Computed values

Formula	Symmetry	System	Functional	Remark	Result
gas-phase dissociative electron attachment e⁻ + VO(OiPr)3 → V(OiPr)3 + O⁻	-	-	PBE0-D3(BJ)//ωB97X-D3(BJ)	not checked against measurements	thermodynamic energy threshold E_thr at 0 K 4.57 eV
amorphous Ta2O5 with 4.7 OH/nm²	-	reaction O-H* + HfCp2Cl2 → O-Hf(C5H5)Cl2* + CpH (HfCp2Cl2 = dichlorobis(cyclopentadienyl)hafnium), 1.27 nm² cell, gas at 10 Pa	transition-state theory on optB88-vdW//r2SCAN+rVV10	r2SCAN+rVV10 missed its lab check on sticking probabilities; one patch of a glass that a learned potential made; the slab has a lower form; with estimated vibrations	log10(k/s⁻¹) from the adsorbed state at 250 °C 2.3
bulk GaAs (F-43m) in which Si substitutes for 6.25% of the Ga (N_Si = 1.4×10²¹ cm⁻³)	-	periodic array of neutral dopants, at the undoped r2SCAN lattice, no spin-orbit coupling	TASK on r2SCAN geometries	the same calculation in HSE06 missed its lab check; the sampled k-points may miss some valleys	absorption-edge upshift ΔE (undoped host + jellium, same electron concentration n) 0.876 eV; electron optical mass in the jellium-doped pure host at equal carrier density 0.237 m0; unscreened ħω_p (undoped host, same electron count, jellium background) 2.83 eV
Si(111), with one CH3 on each top Si atom	-	recoil ejection of H from the surface, kick along the outward normal to the H atom, which has 1 H-C bond to the surface and is outermost, 1.15 nm² cell at 0 K	PBEsol on r2SCAN geometries	the same calculation in r2SCAN missed its lab check on differences between elements' cohesive energies	ΔE for removal of neutral H to infinity (all atoms frozen) 4.82 eV
La- and Mo-codoped o-HfO2 (Pca2₁), La at 6.25% and Mo at 3.12% of the cation sublattice	-	stress-free, one quasi-random Hf29La2MoO64 cell, single domain, axis 1 the long one and 3 along the polarization as counted from fluorite	LDA	not checked against measurements	e33 piezoelectric coefficient -1.69 C/m2; e31 piezoelectric coefficient -1.66 C/m2; e32 piezoelectric coefficient -1.44 C/m2; e15 piezoelectric coefficient -0.18 C/m2; e24 piezoelectric coefficient 0.75 C/m2
Σ5 (001) twist grain boundary in bcc Nb	-	-	LAK + Landauer transport	the same calculation in r2SCAN missed its lab check	ASR (area-specific resistance) 0.721 fΩ m²; mean electron reflection probability 57.9 %; Landauer–Büttiker conductance per unit area 0.8028 ×10¹⁵ S/m²
amorphous indium zinc oxide with an atomic In:Zn ratio of 1:2	-	O atom (bonded to 3 In and 1 Zn; 3.85 Å from the defect) at an O vacancy holding one H (charge +1; as H on metal; the missing O was bonded to 3 In and 1 Zn; nearest metals Zn at 2.1 Å, In at 2.1 Å, In at 2.6 Å, In at 3.1 Å and In at 3.2 Å)	r2SCAN	such values missed their lab check; a learned potential made the glass	oxygen-17 quadrupolar coupling C_Q 4.80 MHz; asymmetry parameter of the nuclear quadrupole interaction 0.20
NH on S's site in free-standing monolayer 1T-SnS2	-	-	rev-vdW-DF2	a lower bound, as the guest's own compounds aren't counted; not checked against measurements	formation energy for q = 0, Sn-rich, with μ_N set by N2 gas and μ_H by H2 gas -0.21 eV; formation energy for q = 0, S-rich, with μ_N set by N2 gas and μ_H by H2 gas 0.34 eV
gaseous Zn(MeCp)	-	name: (methylcyclopentadienyl)zinc	ωB97X-D3(BJ)	-	stockholder (Hirshfeld) charge on Zn 0.24 e; Hirshfeld charge on the MeCp ligand -0.24 e; Zn Hirshfeld spin population 0.89; integrated Hirshfeld spin density on the methylcyclopentadienyl ligand 0.11
decomposition of surface-bound SiClI2 to SiClI* and I* on Ru/Si-terminated CsCl-type RuSi (110)	-	-	r2SCAN+rVV10//rev-vdW-DF2	the same calculation in rev-vdW-DF2 missed its lab check	activation energy from the adsorbed reactant 0.49 eV
amorphous indium gallium zinc oxide with an atomic ratio of In:Ga:Zn = 2:1:3	-	O atom (bonded to 1 In and 2 Zn; 2.94 Å from the defect) at interstitial H (charge -1; as H on metal; nearest metals Ga at 1.7 Å, Zn at 2.0 Å, Zn at 2.4 Å, Zn at 2.8 Å and Zn at 3.2 Å)	r2SCAN	such values missed their lab check; a learned potential made the glass; usually not the lowest form at this charge	oxygen-17 quadrupolar coupling C_Q 4.49 MHz; asymmetry parameter of the nuclear quadrupole interaction 0.25
the reaction Ru(acac)2(CO)2* → Ru(acac)2(CO)* + CO* on Ru(0001) precovered with 1.3 acac per nm²	-	1.59 nm² cell, acac: acetylacetonate	harmonic transition-state theory on rev-vdW-DF2	this method missed its lab check on clean surfaces' barriers; any barrier to entering the layer is left out; may be too fast, as any rise to the separated fragments isn't counted	decadic logarithm of the reactive sticking coefficient at 300 °C in the absence of blocking by the layer 0.0
vanadium–platinum neutral-atom pair in isolation	-	lowest electronic state found, relative to the separate atoms	scalar-relativistic ωB97M-V	not checked against measurements; lacks spin-orbit coupling, which matters here	potential energy of interaction with the atoms 1.6 Å apart 3.832 eV; potential energy of interaction with the atoms 1.8 Å apart -0.983 eV; potential energy of interaction with the atoms 2 Å apart -2.675 eV
BN	F-43m	Zn migration by the interstitial mechanism, path: the lowest for long-range travel, charge +2	PBEsol	not checked against measurements	migration barrier 1.47 eV
manganese–bromine neutral-atom pair in isolation	-	lowest electronic state found, classical scattering by the repulsive part of the potential, by centre-of-mass energy	scalar-relativistic r2SCAN	not checked against measurements	σm at 100 eV 3.85 Å²; σm at 300 eV 2.38 Å²; σm at 1000 eV 1.26 Å²; σm at 3000 eV 0.623 Å²
wz-GaN:Li,Zr with 4.17% Li and 8.33% Zr as percentages of all cation sites	-	stress-free, one quasi-random Ga42Zr4Li2N48 cell, single domain	PBEsol	not checked against measurements	e33 piezoelectric coefficient 1.06 C/m2; e31 piezoelectric coefficient -0.46 C/m2; e15 piezoelectric coefficient -0.29 C/m2; clamped-film piezoelectric coefficient e31,f -0.80 C/m2